Calculations on the (110) surface of hawleyite (CdS) (slab thickness = 12.5 Å) with DFT (PBEsol) yield an electron affinity of 4.51 eV. In experiments on CdS (P63mc), the electron affinity is 4.5 eV (n-type). With DFT (PBEsol), we obtain for an atomically thin sheet of ordered Ta$_{0.75}$Nb$_{0.25}$Se$_{2}$ a work function of 5.49 eV. With DFT (PBE), we obtain for N substituting for O (next to 1 Mg and 4 Zn) in Mg2ZnO3 in P-3m1 (16.7% N) (remark: doubtful: the moment doesn't fit the electron count, so bands are partly filled on this k-mesh) a net spin moment of the cell of 0.712 μB and a largest spin moment on one atom of 0.301 μB. With DFT (LDA), we obtain for the (100) surface of Al2O3 in Pbcn (7.1 Å film) a computed smallest direct gap of 4.024 eV. In the lab, bulk Al2O3 (α, R-3c) shows a band gap of 8.8 eV (direct). Calculations on an atomically thin sheet of WSSe in P-3m1, no. 164 (layer count 4) with WC yield an ionization energy of 5.19 eV. With DFT (PBEsol), we obtain for the (010) surface of In3Al2GaP3As3 in Cm (12.3 Å film) a computed band gap of 1.07 eV. With DFT (r2SCAN), we obtain for neutral Mg$_{\mathrm{Sn}}$ (6-fold site) in Sn$_{2}$Mg$_{2}$As$_{3}$ in R3m, no. 160 (pure-element reservoirs, 28-atom supercell) (remark: doubtful: it includes the strain energy of another functional's geometry) a formation energy of -1.24 eV. With DFT (PBEsol), we obtain for I$_{\mathrm{S}}$ (3-fold site) in a sheet of ordered Bi$_{2}$S$_{1.5}$Te$_{1.5}$ (on 1 of 6 sublattice sites) (remark: doubtful: it includes the strain energy of another functional's geometry) a substitution energy of -0.04 eV. Calculations on the (10-10) surface of α-NaS in P-62m, no. 189 (slab thickness = 4.4 Å) with HSE06@PBE yield an ionization energy of 4.19 eV. With PBEsol+D3(BJ), we obtain for B substituting for Si in Ge7Si in R3 (1 in 4) a density of states within about 0.4 eV of the Fermi level of 0.156 states/eV per atom. With r2SCAN+rVV10, we obtain for half-Heusler BiPtLa a computed gap between filled and empty levels of 0.000 eV. Calculations on an atomically thin sheet of BiScSb$_{2}$Te$_{6}$ with r2SCAN+rVV10 (remark: doubtful) yield an electron affinity of 4.61 eV. With optB88-vdW, we obtain for a neutral Si interstitial in SnSi5C4Ge2 in P1 (24-atom cell) a density of states within about 0.4 eV of the Fermi level of 0.133 states/eV per atom. Calculations on the (110) surface of zinc blende AlP in F-43m, no. 216 (slab thickness = 17.4 Å) with DFT (r2SCAN) yield an ionization energy of 6.00 eV. Calculations on the (010) surface of Ti2CN in C2/m (4.5 Å film) with DFT (PBEsol) yield a surface energy of 3.64 J/m2. Calculations on the (010) surface of Ta$_{2}$O$_{5}$ in Cmmm, no. 65 (slab thickness = 19.7 Å) with DFT (PBE) yield a surface energy of 0.59 J/m2.